Simulation summary

a-InGaZnO4 obtained at a quenching rate of 270 K ps⁻¹, Zn atom (neighbours O at 1.87, 2.10, 2.21 and 2.30 Å; H at 1.67 Å; nearest metal Zn at 2.62 Å; 1.67 Å from the defect) at interstitial H (charge -1; as H on metal; nearest metals Zn at 1.7 Å, Zn at 1.7 Å, Zn at 2.4 Å, Zn at 2.5 Å and Zn at 3.0 Å) / LAK on r²SCAN geometries (remark: such values missed their lab check; a learned potential made the glass; usually not the lowest form at this charge; the sign means little, as η is near 1) / ⁶⁷Zn NMR quadrupolar coupling parameter C_Q: -36.8 MHz / asymmetry ηQ of the quadrupole coupling tensor: 0.97